Task: estimate the r2SCAN result for NaCaFeH6 [F-43m].
Answer: calculated least direct gap 1.00 eV

Q: What does r2SCAN give for intermetallic Ti$_2$MnCu [P4/nmm, No. 129]?
A: The volume is 14 Å³ per atom.

Task: estimate the r²SCAN+U result for MgVO3 [Cc].
Answer: largest atomic moment 0.77 μB, magnetisation 0.24 T and lead of parallel spins over the best other order 7 meV per magnetic atom

Task: estimate the r2SCAN result for intermetallic Mn$_2$Pt [I4/mmm, No. 139].
Answer: formation energy -0.5 eV per atom

Q: What does r2SCAN give for intermetallic ScRh$_2$In [Fm$\bar{3}$m, No. 225]?
A: The magnetic moment is 0.0 μB per atom.

Q: What does HSE06 with spin-orbit coupling give for intermetallic CsLiMg$_2$Bi$_2$ [P4/nmm, No. 129]?
A: The band gap with spin-orbit coupling in HSE06 is 0.67 eV, the spin splitting at the valence edge in HSE06 is 0.000 meV, the Rashba coefficient of the valence edge in HSE06 is 0.00 eV Å, the spin splitting at the conduction edge in HSE06 is 0.000 meV, the Rashba coefficient of the conduction edge in HSE06 is 0.00 eV Å and the valley splitting of the valence edge in HSE06 is 0.000 meV.

Task: estimate the r2SCAN result for rubidium strontium fluoride (RbSrF$_3$) [P2$_1$/m, No. 11].
Answer: calculated least direct gap 5.94 eV

Task: estimate the r2SCAN result for strontium praseodymium manganese oxide (Sr$_3$PrMn$_4$O$_{12}$) [Amm2, No. 38] (remark: 4f levels left out).
Answer: calculated band gap 0.0 eV

Q: What does r²SCAN+U fit to orders, Monte Carlo give for sodium nickel fluoride (NaNiF$_4$) [Cmc2$_1$, No. 36] (transition: Néel)?
A: The Néel temperature by the fit to orders is 94 K.

Task: estimate the HSE06 result for Zr$_2$IBrCl$_2$ [P$\bar{1}$, No. 2].
Answer: calculated least direct gap 1.09 eV

Task: estimate the r²SCAN+rVV10 result for barium aluminum sulfide (BaAl$_2$S$_4$) [I$\bar{4}$, No. 82].
Answer: magnetic moment 0.0 μB per atom

Q: What does PBEsol give for cesium lead fluoride (CsPbF$_3$) [R3c, No. 161]?
A: The share of the positive part of the expansion at 300 K that modes with a negative Grüneisen parameter cancel, by PBEsol is 4 %.

Q: What does optB86b-vdW give for Sn$_2$PbIF$_5$ [Cm, No. 8]?
A: The density is 6.15 g/cm³ and the energy above competing phases is 3 meV/atom.

Q: What does r2SCAN give for intermetallic GdNiAl$_2$ [Cmcm, No. 63]?
A: The largest atomic moment is 7.10 μB, the magnetisation is 1.19 T, the size of the spin polarisation at Fermi level is 40 % and the lead of parallel spins over the best other order is 5 meV per magnetic atom.

Task: estimate the PBE result for beryllium boride (Be$_2$B$_3$) [I$\bar{4}$, No. 82].
Answer: volume 7 Å³ per atom

Q: What does r²SCAN+rVV10 give for BiMnTe2I [C2/m]?
A: The density is 6.72 g/cm³ and the cohesive energy is 2.96 eV/atom.

Q: What does r²SCAN+U+rVV10 give for Mo2Cl7 [Cmm2]?
A: The density is 2.97 g/cm³, the energy above competing phases is 83 meV/atom and the states at Fermi level is 0.23 per eV per atom.

Task: estimate the r2SCAN result for Rh$_6$NaGeAs$_3$ [P$\bar{6}$m2, No. 187].
Answer: magnetic moment 0.0 μB per atom

Task: estimate the r2SCAN result for TiNb2Al [I4/mmm].
Answer: volume 17 Å³ per atom

Task: estimate the r2SCAN result for sodium uranium nitride (NaUN$_2$) [P6$_3$/mmc, No. 194].
Answer: largest atomic moment 0.93 μB, magnetisation 0.00 T and lead of parallel spins over the best other order -11 meV per magnetic atom

Task: estimate the HSE06 result for actinium magnesium sulfide (Ac$_2$MgS$_4$) [Pnma, No. 62].
Answer: calculated least direct gap 3.93 eV, calculated band gap with spin-orbit coupling 3.87 eV, density 4.69 g/cm³ and energy above competing phases 51 meV/atom

Task: estimate the PBE result for lead thorium chloride (PbThCl$_6$) [F222, No. 22].
Answer: density 2.34 g/cm³, energy above competing phases 20 meV/atom and cohesive energy 4.05 eV/atom

Q: What does r2SCAN give for iron beryllium silicide (Fe$_4$BeSi$_5$) [C2/m, No. 12]?
A: The density is 6.12 g/cm³, the energy above competing phases is 182 meV/atom, the cohesive energy is 4.67 eV/atom and the states at Fermi level is 0.07 per eV per atom.

Task: estimate the r2SCAN result for AlInSiS$_4$ [I$\bar{4}$, No. 82].
Answer: calculated band gap 2.8 eV